Computed values

| compound | space group | case | method | surface energy [J/m2] |
|---|---|---|---|---|
| BaAg | Pnma | (001) surface, ending in Ag over Ba | r2SCAN | 0.5 |
| C15 ZrMo2 (110) | No. 227 | top layer half a layer of Mo, then ZrMo | r2SCAN | 2.8 |
| Ga1 Hg1 Sb1 Te1 (11-20) | No. 160 | top layer Ga1 Hg1 Sb1 Te1, then Ga1 Hg1 Sb1 Te1 | r²SCAN+rVV10 | 0.4 |
| Ag2 Ba1 Mg5 (103) | No. 71 | top layer Ag, then BaMg5 | r2SCAN | 0.6 |
| Cs1 Er1 S4 Si1 (001) | No. 19 | top layer Cs, then S | r²SCAN+rVV10 | 0.3 |
| Sc2 Se3 (131) | No. 15 | top layer Sc2 Se3, then Sc2 Se3 | r2SCAN | 0.5 |
| In1 P1 S2 Se2 (100) | No. 5 | top layer S, then Se | r²SCAN+rVV10 | 0.5 |
| Bi2WO6 | C2/m | (20-1) surface, ending in 2 O over O | r2SCAN | 0.5 |
| Bi2 Cl1 Gd1 O4 (102) | No. 123 | top layer O, then O and Bi | r2SCAN | 0.6 |
| B1 C4 Na1 O8 (101) | No. 63 | top layer half a layer of O, then half a layer of O, half a layer of C, half a layer of NaB, half a layer of C, half a layer of O, half a layer of O and 2 O | r2SCAN | 0.1 |
| C6H5K2NaO7 (001) | No. 2 | top layer H, then O | r²SCAN+rVV10 | 0.2 |
| Ge3 Nd1 Ni1 (010) | No. 65 | top layer 2 Ge, then Ni | r2SCAN | 1.7 |
| V4MoSb4 | I4/m | (110) surface, ending in Sb over V | r2SCAN | 0.5 |
| B3 Co1 Mn1 (010) | No. 63 | top layer Co, then B | r2SCAN | 2.4 |
| F4 K2 Mn1 (110) | No. 139 | top layer half a layer of F, then K2MnF2 | r²SCAN+U | 0.4 |
| stillwellite-type PbBPO5 (10-10) | - | top layer O, then O and PbP | r2SCAN | 0.5 |
| K4P2S6·4H2O (001) | No. 14 | top layer O (out of SO), then S (out of SO) and 2 H | r2SCAN | 0.3 |
| Pd1 Ta1 (100) | No. 129 | top layer Pd1 Ta1, then Pd1 Ta1 | r2SCAN | 2.7 |
| C4 Mo1 Ti4 (001) | No. 87 | top layer C4 Mo1 Ti4, then C4 Mo1 Ti4 | r2SCAN | 1.8 |
| Ba1 F1 O4 Ru1 (010) | No. 2 | top layer O, then O | r2SCAN | 0.2 |
| CaCo2F6 | P-31m | (10-10) surface, ending in CoF2 over CaF2 | r²SCAN+U | 0.9 |
| Br3 La6 Si7 (010) | No. 59 | top layer La, then Br | r2SCAN | 0.9 |
| LaIr2Ga2 | I4/mmm | (101) surface, ending in half a plane of La over Ir | r2SCAN | 1.7 |
| Ni5O6 | C2/m | (110) surface, ending in O over Ni | r2SCAN | 1.4 |